Simulation summary

formula  space group  case  theory  remark  density of states N(E) averaged over approximately E_F ± 0.4 eV [states/eV per atom]
Ga₂In₂As₃Sb  R3m, rhombohedral  neutral In vacancy (V_In) (site 1 of 2), 32 atoms/cell  LDA  doubtful  0.279
TiZrHfN₃  Imm2, orthorhombic  -  AM05  -  0.378